Formula  Space group  System  Theory  Remark  Electron affinity [eV]
(112̄0)-oriented rhombohedral Ba₂PI surface  R3̄m  d_slab = 11.7 Å  HSE12+SOC  -  1.61
(112̄0)-oriented rhombohedral Cd₄ZnS₄Te surface  R3m  d_slab = 4.1 Å  r²SCAN  -  3.52
(0 0 1)-oriented monoclinic Ag₂SO₃ surface  P2₁/c  d_slab = 9.4 Å  mTASK  -  1.87
Ta2AlO6  P42/mnm  (100) surface, 9.3 Å film  LDA  -  4.58
monoclinic MgCdI₄  P2/m  two-dimensional crystal, number of layers: 2  rev-vdW-DF2  -  4.41
(0 1 0)-oriented laurionite-type HPbOI surface  -  d_slab = 4.2 Å  HSE06  -  2.49
(101̄0)-oriented trigonal Ca₂H₃Br surface  P3̄m1  d_slab = 10.0 Å  LDA  -  1.79
(112̄0)-oriented trigonal HgZn₃S₄ surface  P3m1  d_slab = 3.9 Å  r²SCAN+rVV10  -  3.56
Tl2TiO3  Pnma  (100) surface, 12.6 Å film  HSE06  -  2.29
Mo3S2Se3Te  Cm  sheet, 1 layer  SG4  doubtful  3.47
Pt₄S₂Se₃Te₃  -  two-dimensional crystal  rev-vdW-DF2  doubtful  4.17
(0 0 1)-oriented cubic TlAt surface  Fm3̄m  d_slab = 7.0 Å  PBEsol  doubtful: the k-points may have missed a band edge, or a crossing of bands  2.98
(0 1 0)-oriented orthorhombic MnVSb₂O₈ surface  Cmmm  d_slab = 9.8 Å  HSE06  doubtful  5.36
CsAlTe2  C2/c  (100) surface, 11.1 Å film  sX-LDA  -  2.93
monoclinic CoAlCl₆  C2  two-dimensional crystal, number of layers: 3  HLE17  -  7.40
orthorhombic YTeBr  Pmmn  two-dimensional crystal, number of layers: 2  rVV10  -  4.30
(1 0 0)-oriented orthorhombic Ag₂TeS surface  Cmc2₁  d_slab = 8.9 Å  SG4  -  3.90
(0 0 1)-oriented orthorhombic RaAg₂SiSe₄ surface  I222  d_slab = 4.2 Å  HSE06  -  3.03
(0 1 0)-oriented monoclinic Cu₂SiS₃ surface  -  d_slab = 5.5 Å  HSEsol  -  5.59
Na5InO4  Pmmn  (010) surface, 15.2 Å film  r²SCAN  -  1.86
monoclinic WMoVSe₆  Cm  two-dimensional crystal, number of layers: 1  r²SCAN+D3(BJ)  -  5.18
monoclinic TlNbOBr₄  C2  two-dimensional crystal, number of layers: 1  SCAN+rVV10  -  5.47
(0 1 0)-oriented monoclinic Ga₄BNP₄ surface  Cm  d_slab = 3.6 Å  r²SCAN+D3(BJ)-ATM  -  3.63
(0 0 1)-oriented orthorhombic SnGeO₄ surface  Pmmm  d_slab = 9.8 Å  HSE06  -  5.21
rhombohedral Ca₂MnI₆  R3̄  two-dimensional crystal, number of layers: 2  HSE06  -  2.80
(0 1 0)-oriented orthorhombic RbAgH₂Br₄ surface  I222  d_slab = 12.1 Å  HLE16  -  2.89
monoclinic Bi₃InSb₂Te₉  Cm  two-dimensional crystal, number of layers: 1  rVV10  doubtful  4.76
(0 1 0)-oriented monoclinic RhAsTe surface  P2₁/c  d_slab = 6.2 Å  HSE06  doubtful: this k-mesh is coarse for a metal  4.39
(1 0 0)-oriented triclinic SrCl₄ surface  P1̄  d_slab = 5.1 Å  TASK  -  4.85
Li3As  P63/mmc  (0001) surface, 3.9 Å film  rev-vdW-DF2  -  2.22
(112̄0)-oriented rhombohedral CaLa₂ZrO₆ surface  R3̄  d_slab = 6.0 Å  LDA  -  2.22
Cd2HgSe2Te  Imm2  (100) surface, 11.0 Å film  HSE06  -  4.22